Computed values

| Crystal | Space group | Theory | Remark | Surface formation energy [J/m²] |
|---|---|---|---|---|
| anti-Th3P4-type La$_4$Sb$_3$ (100) | - | PBEsol | - | 0.91 |
| CaIr$_2$O$_6$ (0001) | P$\bar{3}$1m, no. 162 | r2SCAN | may be polar | 0.93 |